DFT results

formula	case	method	remark	result
protonolysis reaction HfCl₄(g) + HI(g) → HfCl₃I(g) + HCl(g)	-	transition-state theory with Eckart tunneling on ωB97M-V//ωB97X-D3(BJ)	this method missed its lab check on rates	common logarithm of the high-pressure limiting rate coefficient in cm³ molecule⁻¹ s⁻¹ at 100 °C -19.1; common logarithm of the high-pressure limiting rate coefficient in cm³ molecule⁻¹ s⁻¹ at 200 °C -17.7; common logarithm of the high-pressure limiting rate coefficient in cm³ molecule⁻¹ s⁻¹ at 300 °C -16.8; common logarithm of the high-pressure limiting rate coefficient in cm³ molecule⁻¹ s⁻¹ at 400 °C -16.1
unimolecular decomposition of the free NiCl₂(OH₂) cation to Cl + NiCl(OH₂)⁺	-	ωB97M-V//ωB97X-D3(BJ)	not checked against measurements; spin-contaminated	energy of dissociation at 0 K 1.25 eV
180-degree domain wall lying in (010) in ferroelectric Pca21 HfO₂	with the tetragonal pattern reversed and the polar layers shifted by half a cell, strained across the polar axis by 0% along a and -1.5% along b	HSE06 on r²SCAN+rVV10 geometries	not checked against measurements; the cell's two walls differ	γ_DW 277.3 mJ/m²; rigid-wall hopping barrier for one step, O staying in its cation tetrahedron 549.0 mJ/m²
association of the [Sn(H₂O)₅]²⁺ and C₆H₅O₇³⁻ ions in water to form [Sn(C₆H₅O₇)(H₂O)]⁻ with loss of 4 H₂O	ligand, in any protonation state: citrate	r²SCAN-D4/SMD//B3LYP-D4 with no outer waters	the same calculation in ωB97M-V/SMD missed its lab check; the method's mean absolute error on like measurements is 8.8 log units	log10 of the association constant at 25 °C 29.7
gaseous TeF	-	ωB97M-V//PBE0-D3(BJ)	spin-orbit coupling is treated only roughly	ground-state spin multiplicity 2
Ta(CH₃O)₂(NH)(a) + H(a) → Ta(CH₃O)(NH)(a) + CH₃OH(a) on an ε-TaN(10-11) slab terminated by N atoms	-	RPBE//rev-vdW-DF2	the saddle is only one stage's, and another may be higher; DFT didn't follow the whole path	ΔE‡ from the separately adsorbed reactants 2.77 eV
alpha-quartz silicon(IV) oxide	germanium dopant on a silicon site neighboring a germanium dopant on a silicon site, charge -1, spin 1/2, about C1 symmetry, nucleus: O with 1 Si at 1.58 Å and 1 Ge at 1.80 Å, 1.8 Å from the atom with the most spin	HSE06	this charge is never the stable one	isotropic hyperfine interaction with the oxygen-17 nucleus -49.9 MHz; ¹⁷O dipolar hyperfine coupling T (A∥ = a_iso + 2T) -3.02 MHz; ¹⁷O C_Q -6.07 MHz; asymmetry parameter of the electric-field-gradient (EFG) tensor 0.32; N↑ − N↓ in the atom's Voronoi cell 0.022 electrons; s-orbital spin population in the atom's PAW sphere 0.005 electrons
gas-phase reaction Se(OMe)2 + NH3 → Se(NH2)(OMe) + MeOH	-	CCSD(T)//PBE0-D3(BJ)	not checked against measurements; the barrier from the reactants' complex may be much higher	apparent enthalpy barrier of the single step at 298 K, relative to infinitely separated reactants 137.2 kJ mol⁻¹